Calculated properties

| Compound | Symmetry | Method | ΔE_f [eV/atom] |
|---|---|---|---|
| BaZn2Si2 | P-3m1 | PET-OMat-S (machine-learned potential) | -0.06 |